Simulation summary

InMo6Ta6Mg4GeC9 (Cm, No. 8), (001) surface plane by the study of adsorption in HSE06+D4 (starting from r²SCAN's structures) (remark: on one of two sides that nearly tie) => energy change on oxygen adsorption using the HSE06 hybrid functional with Grimme's D4 dispersion -0.69 eV, E_ads(C) − E_ads(O) (HSE06+D4) 3.83 eV
V8Ag7O24 (P2, No. 3) by DFT (r2SCAN) (remark: the magnetic order is undecided) => max. atomic moment 0.22 μ_B, net magnetization 0.02 T, abs(P(E_F)) 81 %, energy of the lowest non-ferromagnetic order relative to the ferromagnetic state 1 meV per magnetic atom
Au7Pd3 (C2/m, No. 12), (001) surface plane, slab: large by DFT (r2SCAN) => E_ads(O) from r2SCAN 2.40 eV, adsorption energy of OOH calculated with the r²SCAN functional 4.16 eV, E_ads(O) − E_ads(OOH) (r²SCAN) -1.77 eV
In3CuSe5 (P2_1, No. 4) by r²SCAN+rVV10, harmonic => min ω_opt(Γ) (r2SCAN, < 0 if imaginary) 36 cm^-1, ω_max(Γ) (r2SCAN, no LO-TO splitting) 243 cm^-1, minimum r2SCAN phonon frequency at cell-doubling zone-boundary points (negative if imaginary) 24 cm^-1, largest imaginary phonon frequency (r2SCAN, given as negative, 0 if none) 0 cm^-1, highest frequency in the r²SCAN phonon dispersion 246 cm^-1, centre of gravity of the r²SCAN vibrational density of states 134 cm^-1
CdAl3PbAs5 (P1) by DFT (r2SCAN) => E_form -0.38 eV/atom
AlRbGeO4 (P31c, No. 159), (0001) surface plane by DFT (r2SCAN) (remark: may be polar) => E_surf 1.33 J/m^2
TiGeSe (P4/nmm) by r²SCAN+rVV10 => atomic volume 16.9 Å³/atom
AgCuHgGeSe4 (I-4) by HSE06+D3 => total magnetic moment per atom 0.00 μ_B/atom
GaZnCuCo (F-43m, No. 216) by DFT (r2SCAN) => compression modulus 137 GPa
AlCuSi2P4 (I-4, No. 82), H_i defect by r²SCAN, against HSE06's band edges => donor CTL below the CB minimum 0.52 eV, acceptor ionization energy 1.12 eV, ionisation energy of the defect's deepest level with respect to the closer band edge 0.52 eV, ΔE_form(H_i, q = +1) at the VBM 0.85 eV
Os4GdCsSi4 (P4/mmm, No. 123) by DFT (r2SCAN) (remark: the magnetic order is undecided) => total magnetic moment per atom 0.00 μ_B/atom
Ti7N8 (Fm-3m), interstitial He by DFT (r2SCAN) => M_tot(host cell + one He atom) − M_tot(host cell) 0.00 μ_B
ordered Mg0.75Zn0.25O (I-43m, No. 217), Li_Mg defect by the study of a defect (r²SCAN, against HSE06's band edges, with one trapped carrier's self-interaction removed) => defect formation energy E_f (E_F at midgap, most favorable chemical potentials) -0.45 eV
ZrSeS (F-43m, No. 216) by r²SCAN+rVV10 => G-modulus 28 GPa, E 70 GPa
WCr (Pm-3m) by DFT (r2SCAN) => volumetric mass density 14.35 g/cc, ΔE vs. competing phases 144 meV atom⁻¹, E_coh 5.58 eV/atom, D(E_F) 0.47 per eV per atom
Ge2Ir4O3 (R-3m, No. 166) by DFT (r2SCAN) => calculated electronic band gap 0.00 eV